Calculated properties

Task: estimate the PBE+U result for Ca3FeNiO6 (space group #167).
Answer: net moment 0.36 μB per atom